First-principles data

monoclinic Al7Ga5 (C2/m)
functional: HSE06
calculated band gap: 0.00 eV

orthorhombic Al4CaPt (Cmcm)
functional: HISS
calculated band gap: 0.00 eV

rhombohedral Cd2MgS4Zn (R3m)
functional: HSE06
calculated band gap: 2.56 eV

CdS (R3m), (11-20) surface, 4.1 Å film
functional: TASK
calculated band gap: 3.68 eV
lab value: bulk CdS (wurtzite, zincblende): band gap = 2.42 eV (300 K, direct)

orthorhombic Cs2PdS2 (Cmc21)
functional: HSE06
calculated band gap: 2.22 eV

orthorhombic Ag3Au3Mg2(010) slab (Immm), 9.6 Å thick
functional: r²SCAN
calculated band gap: 0.00 eV

Mg3Au4Zn (P4/mmm), (110) surface, 4.6 Å film
functional: HSE06
calculated band gap: 0.00 eV

cubic CuMgNiSc(110) slab (F-43m), 6.6 Å thick
functional: LDA
calculated band gap: 0.00 eV